one calcium atom on an unsupported 1T-phase PtSe2 monolayer with one selenium vacancy on the upper side by r2SCAN+rVV10 (remark: not checked against measurements) → top-to-bottom penetration barrier (E_b) from the as-landed adsorbed state 2.23 eV, penetration barrier from below, relative to the landing site 1.84 eV
monoclinic ZrO2 in P21/c, F on O's site next to Sr on Zr's site, charge 0, spin 1/2, on the O site with 3 Zr at a mean 2.09 Å, about C1 symmetry, nucleus: Zr with 7 O at 2.05 to 2.25 Å, 3.12 Å from the atom with the most spin by PBEsol on HSE06 geometries (remark: this charge is never the stable one; the isotropic part is numerically unsure by about 3 MHz; the isotropic part lacks core polarization) → a_iso(⁹¹Zr) 4.02 MHz
Hf_Ge-doped rutile-type GeO2 (P42/mnm) at 2.08% Ge-site occupancy (7.5×10^20 cm^-3), periodically doped with neutral impurities, r2SCAN cell parameters from before doping, excluding SOC by TASK on r2SCAN geometries (remark: not checked against measurements) → mean energy of the second-lowest Hf d level in the conduction band above the valence band edge 6.34 eV, bottom of the second Hf d level from the bottom in the conduction band, referenced to the valence band maximum 6.26 eV, E_top(second-lowest Hf d level, in CB) − E_VBM 6.59 eV, filling of the second-lowest Hf d level in the conduction band 0.0 %, share on Hf of the second-lowest Hf d level in the conduction band 32 %
Ti at the [1-10]-tilt Σ11 (332) symmetric grain boundary in fcc Cu, solute in place of Cu, solute density per area 0.83 nm⁻² by r2SCAN meta-GGA → nearest-neighbor Ti-Cu distance (shortest) 2.54 Å, titanium solute charge by Bader partitioning 1.41 e, additional expansion perpendicular to the boundary plane vs. the clean boundary 0.03 Å
pristine β-Si3N4(0001), N atom (bonded to 2 C and Ti, and to Si of the surface; one of 3 alike) of intact adsorbed Ti(NMe2)4, adsorbed at a surface density of 0.67 × 10¹⁴ per cm² by PBEsol ΔSCF on r2SCAN+rVV10 geometries (remark: not checked against measurements; the surface is metastable, as it has a lower form; at best metastable, as a reacted form is lower) → N 1s core-level shift (CLS) referenced to N bonded to 2 C and Ti in a free Ti(NMe2)4 molecule 2.40 eV
surface reaction CH3CH(CH3)OH* → CH3CH(CH3)O* + H* over Rh(111) in the presence of 1.9 adsorbed acac groups per nm², 1.57 nm² cell, acac: acetylacetonate by r2SCAN+rVV10//rev-vdW-DF2 (remark: the same calculation in rev-vdW-DF2 missed its lab check on clean surfaces' barriers; the barrier may be too high, as the path starts above the reactants' lowest state; any barrier to entering the layer is left out; the slab's lower magnetic state isn't used) → energy of the activated complex relative to the reactant in the gas phase -0.15 eV
bare W(110) surface, C atom (bonded to 3 H and C) of intact adsorbed RuCpEt(CO)2, adsorbed at a surface density of 0.88 × 10¹⁴ per cm² by RPBE ΔSCF on r2SCAN+rVV10 geometries (remark: not checked against measurements) → core-level C 1s binding-energy shift (relative to C bonded to 3 H and C in gaseous RuCpEt(CO)2, after adding the adsorbate-free surface's work function) -0.79 eV
intermetallic Ni2Al3 in P-3m1, indium diffusion via vacancies, on the Al sublattice, in a pair with one Al vacancy by r2SCAN meta-GGA (remark: this method missed its lab check; an upper bound) → activation energy for diffusion with a frozen-in vacancy concentration 0.71 eV
WN (tungsten nitride) in Pm-3m, Cd_W by optB86b-vdW on r2SCAN geometries (remark: not checked against measurements) → defect formation energy of dissolved Cd, chemical potentials fixed by bulk Cd and bulk W 4.27 eV
4H-SiC in P63mc, Al on Si's site next to B on C's site, 4H polytype, charge +1, spin 1/2, on the hexagonal site of Si and the quasi-cubic site of C, about Cs symmetry, nucleus: Si with 4 C at 1.88 to 1.89 Å, 4.74 Å from the atom with the most spin, mean of 2 alike by DD-PBE0 on HSE06 geometries (remark: this charge is never the stable one; probably depends on the cell's size; rough, as it's sensitive to the k-mesh; the isotropic part lacks core polarization) → Si-29 contact hyperfine constant 9.25 MHz, anisotropic ²⁹Si hyperfine constant b (A∥ = a + 2b) -1.93 MHz
normal Si–Si bond carrying an added S atom close to the Si(001)/Si4O5N2 interface, 0.1 angstroms inside the Si4O5N2 (amorphous) from interface 2 by TASK (remark: one site in one model; a metastable level in HSE06; the passivant doesn't stay bonded at the defect; includes a wider rearrangement of the stack; the same calculation in HSE06 missed its lab check) → trap energy E_T − E_V for the -1/-2 transition, referenced to the Si valence band 0.91 eV
homogeneous gas-phase protolytic reaction between Hf(OH)F3 and H2O producing Hf(OH)2F2 and HF by collision-limit rate theory on ωB97M-V//ωB97X-D3(BJ) (remark: this method missed its lab check on rates; no saddle was found, and the real rate may be far lower) → decadic logarithm of an upper limit on the probability that a collision results in reaction at 100 °C in the high-pressure limit -6.1, decadic logarithm of an upper limit on the probability that a collision results in reaction at 200 °C in the high-pressure limit -4.7, decadic logarithm of an upper limit on the probability that a collision results in reaction at 300 °C in the high-pressure limit -3.8, decadic logarithm of an upper limit on the probability that a collision results in reaction at 400 °C in the high-pressure limit -3.2
In-Zn-O in the amorphous phase (In:Zn at. ratio 2:1), In atom (neighbours O at 2.12, 2.13, 2.14 and 2.14 Å; H at 1.87 Å; nearest metal In at 3.13 Å; 1.87 Å from the defect) at interstitial H (charge -1; as H on metal; nearest metals In at 1.9 Å, In at 2.0 Å, Zn at 2.5 Å, Zn at 2.8 Å and In at 3.0 Å) by HSE06 on r2SCAN geometries (remark: such values missed their lab check, which had only other elements; a learned potential made the glass; usually not the lowest form at this charge) → ¹¹⁵In NQCC (C_Q) 174 MHz, EFG asymmetry parameter η 0.86
Ti2AlC (titanium aluminum carbide) in P63/mmc, nickel diffusion via vacancies, on the Al sublattice, in a pair with one Al vacancy by RPBE on r2SCAN geometries (remark: not checked against measurements) → E_b(solute–vacancy), with E_b > 0 for attraction 0.17 eV
rhombohedral Sb2Te3 in R-3m, Br_Te, lattice site of multiplicity 3 and Wyckoff letter a, bonded to 6 Sb, bond lengths averaging 3.17 Å by HSE06 + a hydrogenic model with r2SCAN's band mass (remark: an unsure finite-size correction; spin-orbit coupling matters here, and is left out; this method missed its lab check) → transition level ε(+1/0) measured from the VBM 0.47 eV, transition level ε(+1/0) measured down from the CBM 0.00 eV
Ti2CN in I41/amd, O trapped at a vacancy of C, O next to 6 Ti, one N atom moved from its own site to a site of C by r2SCAN meta-GGA (remark: rough, from a coarse k-mesh) → V_rel -0.3 Å³